Computed values

Within r2SCAN+rVV10, LiNpZrSe4 in Imma is found to have a ΔEf of -1.63 eV/atom. Within r2SCAN+rVV10, CsIn2Sn2Cl7 in Imm2 is found to have a ΔEf of -1.30 eV/atom. Within r²SCAN, MoRuP2 in P63/mmc is found to have a ΔEf of -0.57 eV/atom. ScZrPd4Ga2 in P-6m2 was studied in r²SCAN, where its ΔEf equals -0.82 eV/atom. Ca2Ni3Ga9 in C2/c was studied in r²SCAN, where its ΔEf equals -0.45 eV/atom. Within r²SCAN, Ca5AuZn2 in I4/mcm is found to have a ΔEf of -0.36 eV/atom. MnPt4CuGa2 in P4/mmm was studied in r²SCAN, where its ΔEf equals -0.57 eV/atom. LaScHfIr2 in I-4m2 was studied in r²SCAN, where its ΔEf equals -0.88 eV/atom.